compound; symmetry; system; theory; remark; result
Ta3VO10; Amm2, #38; biaxially strained by +2.25% in the (100) plane, cell otherwise fixed; PBE; -; "energy relative to the unstrained cell 10.29 meV/atom; mean in-plane stress, positive in tension 4.514 GPa"
As2O5; Fdd2, #43; biaxial ε∥ = +1.2%, (100) plane; PBEsol; -; "energy relative to the unstrained cell 0.305 meV/atom; mean in-plane stress, positive in tension 0.501 GPa"
LuNi5; P6/mmm, #191; applied [0001]–[11-20] shear of +2.25%; SevenNet-l3i5 (machine-learned potential); -; "energy relative to the unstrained cell 1.343 meV/atom; shear stress 1.448 GPa"
alpha-Si3N4; -; biaxial ε∥ = -0.5%, (10-10) plane; SevenNet-0 (machine-learned potential); -; "energy relative to the unstrained cell 0.744 meV/atom; mean in-plane stress, positive in tension -2.259 GPa"
M'-LuTaO4; P2/c; +1% uniaxial strain along [010]; SevenNet-l3i5 (machine-learned potential); -; "energy relative to the unstrained cell 0.349 meV/atom; uniaxial stress, positive in tension 0.927 GPa"
La4ZnAs4O; P-43m, #215; biaxially strained by +3% in the (001) plane, cell otherwise fixed; PBEsol; -; "energy relative to the unstrained cell 21.92 meV/atom; mean in-plane stress, positive in tension 4.467 GPa"
MnBi; P63/mmc, #194; biaxially strained by +2.4% in the (0001) plane, cell otherwise fixed; rVV10; doubtful; energy relative to the unstrained cell 10.29 meV/atom
InGa6Sb7; R3m, #160; uniaxial strain ∥ [11-20]: -2%; PBE; -; "energy relative to the unstrained cell 2.749 meV/atom; uniaxial stress, positive in tension -1.416 GPa"
In2O3; C2/m, #12; biaxial ε∥ = +2%, (100) plane; PBEsol; -; "energy relative to the unstrained cell 7.283 meV/atom; mean in-plane stress, positive in tension 4.473 GPa"
CuPt-ordered Ga2AsSb; R3m, #160; uniaxial strain ∥ [0001]: -3%; r2SCAN; -; "energy relative to the unstrained cell 8.958 meV/atom; uniaxial stress, positive in tension -3.623 GPa"
Zn3S2Se; P3m1; +4.5% biaxial strain in the (0001) plane, other dimensions held; Stillinger-Weber (force field); -; "energy relative to the unstrained cell 46.97 meV/atom; mean in-plane stress, positive in tension 7.545 GPa"
MgPbS2; Pmmn, #59; uniaxial strain ∥ [100]: -1%; MACE-MPA-0 (machine-learned potential); -; "energy relative to the unstrained cell 0.575 meV/atom; uniaxial stress, positive in tension -0.824 GPa"
CrVO4-type PVO4; Cmcm; -3.6% uniaxial strain along [100]; PET-OMat-S (machine-learned potential); not the ground state; "energy relative to the unstrained cell 10.07 meV/atom; uniaxial stress, positive in tension -7.868 GPa"
Ga3AlP3As; Cm, #8; biaxial ε∥ = +3%, (001) plane; PET-OMat-S (machine-learned potential); -; "energy relative to the unstrained cell 16.15 meV/atom; mean in-plane stress, positive in tension 3.875 GPa"
Zn2As2O7; C2/m; +1% biaxial strain in the (100) plane; PBE; -; "energy relative to the unstrained cell 1.248 meV/atom; mean in-plane stress, positive in tension 1.776 GPa"
Sc3AlN4; R-3m, #166; uniaxial strain ∥ [11-20]: -0.5%; LDA; -; "energy relative to the unstrained cell 0.317 meV/atom; uniaxial stress, positive in tension -2.015 GPa"